1. 4H-silicon carbide, (Sc_Si–O_C) defect complex, 4H polytype, charge 0, spin 1/2, on the hexagonal site of C and the quasi-cubic site of Si, about C1 symmetry, nucleus: Si with 4 C at 1.87 to 1.89 Å, 2.93 Å from the atom with the most spin: PBEsol on HSE06 geometries (remark: the isotropic part lacks core polarization) isotropic ²⁹Si hyperfine coupling a -30.2 MHz, axial ²⁹Si hyperfine coupling b (A∥ = a + 2b) -2.53 MHz
2. diamond cubic Si (Fd-3m), Au on Si's site next to interstitial Cr, charge -1, spin 2, about Cs symmetry, nucleus: Si with 4 Si at 2.36 Å, 6.08 Å from the atom with the most spin, mean of 2 alike: HSE06 (remark: sensitive to the k-mesh; the isotropic part lacks core polarization) isotropic ²⁹Si hyperfine coupling a 5.67 MHz, axial ²⁹Si hyperfine coupling b (A∥ = a + 2b) 0.71 MHz